DFT results

* K2SnAs2S6 (space group P-3): r2SCAN total (electronic + ionic) dielectric constant 10.6
* ordered BaHf0.5Ti0.5O3 (space group Fm-3m): r2SCAN total (electronic + ionic) dielectric constant 86.6; vs experiment: BaHf0.5Ti0.5O3 (alloy, cubic, Pm-3m): static permittivity = 90 (film)
* Hf(CN2)2 (space group C2/c): r2SCAN+rVV10 total (electronic + ionic) dielectric constant 11.6
* beta-BBO (BaB2O4): r2SCAN total (electronic + ionic) dielectric constant 7.6; vs experiment: static permittivity = 8.1 (β, along c, constant stress)
* MgCuP (space group Pnma): r2SCAN+rVV10 total (electronic + ionic) dielectric constant 21.3
* ZrSeS2 (space group P2_1/m): r2SCAN+rVV10 total (electronic + ionic) dielectric constant 11.6
* Cs2SrP2O7 (space group C2/c): r2SCAN total (electronic + ionic) dielectric constant 7.7
* ordered K0.5Na0.5AlO2 (space group I-4): r2SCAN total (electronic + ionic) dielectric constant 8.6
* BaNbO2N (space group P4mm): PBEsol total (electronic + ionic) dielectric constant 51.0
* CdBe2Br6 (space group Pmm2): r2SCAN+rVV10 total (electronic + ionic) dielectric constant 6.5
* NaLi2Sb (space group F-43m): r2SCAN total (electronic + ionic) dielectric constant 38.7
* Rb2MoO3(SeO3) (space group Pnma): r2SCAN total (electronic + ionic) dielectric constant 8.1
* Na2Mg3Cl8 (space group R-3m): r2SCAN total (electronic + ionic) dielectric constant 5.4
* PbCl2-type BaBrCl: r2SCAN+rVV10 total (electronic + ionic) dielectric constant 8.3
* GeSb2O5 (space group C2/c): PBEsol total (electronic + ionic) dielectric constant 23.7
* LiCdSb (space group F-43m): r2SCAN+rVV10 total (electronic + ionic) dielectric constant 19.0
* Ca2ReO5(CN) (space group P1): r2SCAN+rVV10 total (electronic + ionic) dielectric constant 6.8
* Li2BeSe2 (space group P-4m2): r2SCAN+rVV10 total (electronic + ionic) dielectric constant 13.1
* Ag3In(CN)6 (space group P-31m): r2SCAN total (electronic + ionic) dielectric constant 4.8
* Sb2S3 (space group P2_1/m): r2SCAN total (electronic + ionic) dielectric constant 67.7; vs experiment: Sb2S3 (Pnma): static permittivity = 15 (in the basal plane)
* Ga2GeS (space group I-42d): r2SCAN total (electronic + ionic) dielectric constant 15.3
* antifluorite Mg2Ge (space group Fm-3m): HSE06 total (electronic + ionic) dielectric constant 20.8; vs experiment: static permittivity = 21.7
* Cs2PdI6 (space group I4/mmm): r2SCAN+rVV10 total (electronic + ionic) dielectric constant 44.8
* BiRuTe (space group P2_1/c): r2SCAN total (electronic + ionic) dielectric constant 37.3